Computed values

Within PBEsol ΔSCF on r²SCAN geometries, Al on Hf's site next to Ti on Hf's site in monoclinic HfO2 in P21/c (charge -1, atom: O with 1 Al at 1.85 Å, 1 Ti at 2.01 Å and 1 Hf at 2.04 Å, 1.8 Å from the defect) (remark: such values missed their lab check) is found to have a core-level O 1s binding-energy shift (relative to the same site in the perfect crystal) of -0.30 eV and a core-level O 1s binding-energy shift (relative to the mean over O's sites in the perfect crystal) of -0.54 eV.